- HfO2 (Pca21): PW91 (remark: doubtful: it includes the strain energy of another functional's geometry) energy difference ΔE with respect to the fluorite structure -54.19 meV per atom
- polar orthorhombic zirconia: DFT-LDA energy difference ΔE with respect to the fluorite structure -10.36 meV per atom